Calculated properties

crystal, symmetry, case, method, remark, result
Ca2LaGaCu2Se6, Pm, -, SevenNet-l3i5 (machine-learned potential), -, formation energy -1.2 eV per atom
CaGe4O9, C2, -, GGA-PBEsol, doubtful, hole mass (harmonic mean over directions) 3.906 m_e
Ga3AlPAs3, Pmm2, on the lattice of Ga3AlPSb3, HSE, -, computed band gap 0.5 eV
MgCu2SiSSe3, Cm, "(001) biaxial strain, ε = +1.6%", GGA-PBEsol, -, "hole mass (harmonic mean over directions) 0.396 m_e; energy relative to the unstrained cell 2.540 meV/atom; mean in-plane stress, positive in tension 1.223 GPa"
Mg2ZrAu2Ga2, R-3m, -, GGA-PBEsol, -, formation energy -0.5 eV per atom
K2TaBr6, Fm-3m, +0.75% biaxial strain in the (001) plane, LDA, -, density of states within about 0.2 eV of the Fermi level 0.933 states/eV per atom
Ag2Ta2Se5S, Cm, +2% axial strain in the [010] direction, PET-OMAD-S (machine-learned potential), -, volume 20 Å³ per atom
Al3PAsSb, P3m1, -, B3LYP, -, computed band gap 1.8 eV
Ti4HfSiN2, P-6m2, -, r²SCAN+SOC, -, formation energy -1.2 eV per atom
Y2Ir6Al, C2/m, -, MACE-MPA-0 (machine-learned potential), -, volume 18 Å³ per atom
Pd3Cu7, C2/m, -1.2% axial strain in the [001] direction, r²SCAN, -, "density of states within about 0.2 eV of the Fermi level 0.296 states/eV per atom; energy relative to the unstrained cell 1.050 meV/atom; uniaxial stress, positive in tension -2.323 GPa"
LaTa2Ge2, I4/mmm, "under biaxial strain of +1.5% in the (100) plane, other dimensions fixed", GGA-PBEsol, -, "density of states within about 0.2 eV of the Fermi level 0.342 states/eV per atom; energy relative to the unstrained cell 7.324 meV/atom; mean in-plane stress, positive in tension 3.881 GPa"
C2Cl3N, P2_1/c, pressurized to 1.5 GPa, HSE06+D3(BJ), -, computed band gap 5.9 eV
Ti3SiB, Cmcm, -, HSE, -, volume 14 Å³ per atom
HfAl2F8, C2/m, -2% biaxial strain in the (010) plane, GGA-PBEsol, -, volume 13 Å³ per atom
KCdCl2Br, P4/mmm, -, HSE, -, computed smallest direct gap 3.343 eV; shear modulus (Hill average) 12.92 GPa; Young's modulus (Hill average) 34.04 GPa; elastic constant C11 58.78 GPa; elastic constant C12 19.35 GPa; elastic constant C13 17.81 GPa
Al7NP6, R3m, -, r²SCAN, -, formation energy -0.7 eV per atom
La3Pt2Ge2, Immm, on the lattice of La3Ni2Ge2, HSE03+SOC, -, computed band gap 0.0 eV
Hf3PO, Cmcm, -, r²SCAN, -, elastic Debye temperature 357.4 K
W3CoNi4, P4/mmm, -, PET-OMat-S (machine-learned potential), without LO-TO splitting, highest zone-center phonon 238 cm⁻¹
Mg2SnS4, P-3m1, -, r²SCAN, -, formation energy -1.1 eV per atom
La2Pt3Zn3, Amm2, -, LDA, -, volume 19 Å³ per atom
Hf3ScAs2, P-4m2, -, r²SCAN, -, volume 19 Å³ per atom
MgHgPb2As4, I-4, -, HSE, -, volume 29 Å³ per atom